At the r2SCAN+rVV10 level, amorphous SiMgON (23.4 at.% Si, 20.7 at.% Mg, 33 at.% O and 22.9 at.% N) (remark: a learned potential made the glass; this method failed its lab check; its conductivities tend to be low) shows a Allen-Feldman thermal conductivity (600 K) of 1.44 W/(m K).
At the r2SCAN+rVV10 level, amorphous Ti-Zr-O (cation ratio Ti:Zr = 62:38) (remark: a learned potential made the glass; this method failed its lab check; its conductivities tend to be low) shows a Allen-Feldman thermal conductivity (600 K) of 1.34 W/(m K).
According to r2SCAN+rVV10, amorphous Si46Te31S23 (remark: a learned potential made the glass; this method failed its lab check; its conductivities tend to be low) has a Allen-Feldman thermal conductivity (600 K) of 0.181 W/(m K).
According to r2SCAN+rVV10, amorphous IZO (In:Zn = 85:15) (remark: a learned potential made the glass; this method failed its lab check; its conductivities tend to be low) has a Allen-Feldman thermal conductivity (100 K) of 0.449 W/(m K), a Allen-Feldman thermal conductivity (150 K) of 0.583 W/(m K), a Allen-Feldman thermal conductivity (200 K) of 0.675 W/(m K), a Allen-Feldman thermal conductivity (250 K) of 0.738 W/(m K), a Allen-Feldman thermal conductivity (400 K) of 0.831 W/(m K) and a Allen-Feldman thermal conductivity (500 K) of 0.858 W/(m K).
At the r2SCAN+rVV10 level, amorphous tantalum titanium lead oxide (Ta0.5Ti0.3Pb0.2O2.05) (remark: a learned potential made the glass; this method failed its lab check; its conductivities tend to be low) shows a Allen-Feldman thermal conductivity (100 K) of 0.337 W/(m K), a Allen-Feldman thermal conductivity (150 K) of 0.465 W/(m K), a Allen-Feldman thermal conductivity (200 K) of 0.560 W/(m K), a Allen-Feldman thermal conductivity (250 K) of 0.629 W/(m K), a Allen-Feldman thermal conductivity (400 K) of 0.744 W/(m K) and a Allen-Feldman thermal conductivity (500 K) of 0.781 W/(m K).
At the r2SCAN+rVV10 level, amorphous SiCaON (31.4 at.% Si, 8.3 at.% Ca, 38.6 at.% O and 21.7 at.% N) (remark: a learned potential made the glass; this method failed its lab check; its conductivities tend to be low) shows a Allen-Feldman thermal conductivity (600 K) of 1.17 W/(m K).
At the r2SCAN+rVV10 level, amorphous tantalum titanium aluminum oxide (Ta0.5Ti0.29Al0.21O2.145) (remark: a learned potential made the glass; this method failed its lab check; its conductivities tend to be low) shows a Allen-Feldman thermal conductivity (100 K) of 0.363 W/(m K), a Allen-Feldman thermal conductivity (150 K) of 0.511 W/(m K), a Allen-Feldman thermal conductivity (200 K) of 0.623 W/(m K), a Allen-Feldman thermal conductivity (250 K) of 0.707 W/(m K), a Allen-Feldman thermal conductivity (400 K) of 0.852 W/(m K) and a Allen-Feldman thermal conductivity (500 K) of 0.901 W/(m K).
At the r2SCAN+rVV10 level, amorphous SiB3C16 (ρ = 2.995 g/cm³) (remark: a learned potential made the glass; this method failed its lab check; its conductivities tend to be low) shows a Allen-Feldman thermal conductivity (600 K) of 2.79 W/(m K).